DFT results

Crystal & Space group & Theory & V/N [Å^3/atom] \\
\hline
InLaN2 & P4/mmm & GGA-PBEsol & 15.7 \\